Computed values

Compound, Symmetry, System, experimental value, Functional, Result
AgC3N4H2, Pna21, -, -, DFT-r2SCAN, energy of formation 0.25 eV/atom
cubic Ca6FNSn2, Fm-3m, (111) surface plane, -, DFT-r2SCAN, surface energy 0.74 J/m2
orthorhombic Hf2NTi, Immm, -, -, G₀W₀@r2SCAN, lifetime of electrons at 2 eV by G0W0 4.0 fs; inelastic mean free path of electrons at 2 eV by G0W0 1.4 nm; inelastic mean free path of electrons at 5 eV by G0W0 0.4 nm; lifetime of holes at 2 eV by G0W0 3.5 fs; inelastic mean free path of holes at 2 eV by G0W0 1.01 nm
orthorhombic dinitrogen monoxide, Pnma, -, "N2O (solid, Pa-3): density = 1.605 g/cm³ (78 K)", r2SCAN+rVV10, density 1.68 g/cm³; energy above competing phases 191 meV/atom; cohesive energy 4.08 eV/atom
hexagonal Cd4LiSr, P-6m2, (21-32) surface plane, -, DFT-r2SCAN, surface energy 0.71 J/m2
ZnInAlSe4, I-4, (100) surface, -, DFT-r2SCAN, surface energy 0.50 J/m2
monoclinic CrMn3O16P4, Pm, -, -, r2SCAN+U, net moment 0.04 μB/atom
rhombohedral In3Se4, R-3m, compare: mixture, "In3Se4 (phase not stated): optical gap = 0.55 eV (approximate, self-doped n-type)", RPBE, band gap in RPBE 0.00 eV
hexagonal AgDySi, P-62m, -, -, DFT-r2SCAN, bulk modulus 97 GPa
monoclinic CNbZr3, C2/m, -, -, "phonons alone in r2SCAN, at 300 K", "mean free path of electrons at 300 K in r2SCAN, with any correction for spin-orbit coupling 2.9 nm; phonon-limited resistivity at 300 K 90.05 μΩ cm"
rhombohedral O3SbTl, R-3, -, -, DFT-HSE06, computed least direct gap 3.40 eV; computed band gap with spin-orbit coupling 3.13 eV
orthorhombic Cu2In2S5Zn, C2221, (011) surface plane, -, DFT-r2SCAN, surface energy 0.53 J/m2